Simulation summary

Ba₄Ge₂Se₄TeS₃ in Pm was studied in DFT (r2SCAN) (remark: doubtful: the cell and its end members may not have kept one structure), where its formation energy referenced to the P21/m phases of Ba₂GeSe₂Te₂ and Ba₂GeSe₂S₂ equals 7.769 meV per atom.